Calculated properties

According to scalar-relativistic r2SCAN, an isolated neutral Li–Zr atom pair (lowest electronic state found) has a ΔE from the lowest to the next-lowest electronic configuration found at R = 1.2 Å of 0.36 eV, a ΔE from the lowest to the next-lowest electronic configuration found at R = 1.3 Å of 0.23 eV, a ΔE from the lowest to the next-lowest electronic configuration found at R = 1.4 Å of 0.13 eV, a ΔE from the lowest to the next-lowest electronic configuration found at R = 1.5 Å of 0.05 eV, a ΔE from the lowest to the next-lowest electronic configuration found at R = 1.6 Å of 0.04 eV and a ΔE from the lowest to the next-lowest electronic configuration found at R = 1.8 Å of 0.16 eV.

At the PBEsol (partly with r2SCAN force constants) + T-matrix and Boltzmann transport level, the N vacancy in AlN (charge +3, no free-carrier scattering, 1e20 defects/cm³, averaged over directions) (remark: the same calculation in r2SCAN missed its lab check on dopants that give free carriers; the defect's scattering is probably a little low; a lower structure may have been missed; this charge state may not be the stable one) shows a decrease in the lattice contribution to the thermal conductivity at 300 K of 60 % and a thermal resistivity increment ΔW (300 K) of 4.8 m K/kW.

According to transition-state theory on r2SCAN+rVV10, the reaction HfCl4 → HfCl3* + Cl* at a full inhibitor layer of (dimethylamino)trimethylsilane (bound by SiMe3(NMe2) → SiC5H14N* + ½ H2; 0.9 per nm²) on pristine NiSi(010) in the Pnma setting, where b is the smallest lattice parameter (1.13 nm² cell, gas at 10 Pa) (remark: not checked against measurements; the slab has a lower form; with estimated vibrations) has an Arrhenius Ea of the reaction from the adsorbed state at 250 °C of 0.72 eV, a log10 of the forward prefactor in s⁻¹ at 250 °C, with the adsorbed state as the initial state of 13.1, a log10 of the rate constant from the adsorbed state in s⁻¹ at 250 °C of 6.2, a log10(k_rev/s⁻¹) at 250 °C of 7.2 and a log₁₀ of the forward reaction rate per surface site (s⁻¹) at 250 °C, back reaction ignored of 4.1.

At the LAK on r2SCAN geometries level, a Zn atom (bonded to 4 O at 1.96 to 2.10 Å) in low-density non-crystalline InGaZnO₄ (mass density 5.53 g/cm³) (defect-free, quenched sample 2) (remark: such values missed their lab check; a learned potential made the glass) shows a nuclear quadrupole coupling constant C_Q of ⁶⁷Zn of -21.4 MHz.